{"compound": "α-Ga2O3 (R-3c) with a 3.12% Ce fraction on the Ga sublattice (1.3×10²¹ cm⁻³)", "system": "periodically doped with neutral impurities, r2SCAN cell parameters from before doping", "method": "r²SCAN", "remark": "not checked against measurements", "direction-averaged linear strain of the lattice at zero stress [%]": 0.631, "c-axis lattice strain upon cell relaxation [%]": 0.113, "relative linear expansion perpendicular to c expected on cell optimization [%]": 0.890, "linear lattice strain per unit dopant concentration [Å3]": 4.87, "computed lattice-strain component of ΔEg upon doping [eV]": -0.222}